DFT results

- AsTe<sub>2</sub>ThY in P2<sub>1</sub>/m: r²SCAN+rVV10 B<sub>0</sub> 32 GPa
- B<sub>7</sub>Nb<sub>4</sub>O<sub>24</sub>Rb<sub>4</sub>Sb in P1: r2SCAN meta-GGA shear modulus μ 21 GPa, Young's modulus E 53 GPa
- cobalt aluminum oxide (Co<sub>7</sub>AlO<sub>12</sub>) in R-3: r2SCAN meta-GGA ρ 6.21 g/cc, energy above the convex hull of competing phases 11 meV/atom, E<sub>coh</sub> 5.10 eV atom⁻¹
- gallium antimonate in I4<sub>1</sub>md, (310) surface: r2SCAN meta-GGA E<sub>surf</sub> 1.53 J/m^2
- actinium magnesium titanium sulfide (Ac<sub>2</sub>MgTiS<sub>6</sub>) in P2<sub>1</sub>/c: r²SCAN+rVV10 B<sub>0</sub> 77 GPa
- Mg4N2S in Fd-3m, La on Mg's site: a hydrogen-like model (on r²SCAN+rVV10's band mass) (remark: a hydrogen-like estimate) E<sub>C</sub> − E<sub>D</sub> for La (HSE06) 0.05 eV, deepest defect level from the nearest band edge (HSE06) 0.05 eV
- Ti2SiC in P63/mmc, (10-10) surface, slab: large: r2SCAN meta-GGA E<sub>ads</sub>(Cl) from r2SCAN -1.60 eV, OH adsorption energy using the regularized-restored SCAN (r²SCAN) functional -1.15 eV, r2SCAN adsorption energy of Cl relative to that of OH -0.45 eV
- rubidium cadmium trichloride in Pnma, (100) surface, another cut: r²SCAN+rVV10 (remark: perhaps lowered by a distortion) E<sub>surf</sub> 0.45 J/m^2
- barium platinum mercury silicide (BaPt<sub>8</sub>HgSi<sub>8</sub>) in P1: r2SCAN meta-GGA shear modulus μ 55 GPa, Young's modulus E 146 GPa
- mercury beryllium telluride (Hg<sub>3</sub>BeTe<sub>4</sub>) in P-43m, H<sub>i</sub>: the study of a defect (r²SCAN+rVV10, against HSE06's band edges) ΔH<sub>f</sub> of the defect at E<sub>F</sub> = E<sub>VBM</sub> + E<sub>g</sub>/2 in its most favorable growth limit 1.55 eV
- KCu2PSe4 in P3121: r²SCAN+rVV10 weighted surface energy γ̄ (Wulff shape) 0.40 J/m^2, percentage of total facet area from the dominant form in the equilibrium morphology 41 %, flatness of the equilibrium crystal shape 1.13, elongation of the Wulff shape 1, sphericity of the Wulff shape 0.93, formation energy at a particle size of 5 nm -0.384 eV atom⁻¹
- hexagonal dicobalt germanide, (0001) surface: r2SCAN meta-GGA E<sub>surf</sub> 1.14 J/m^2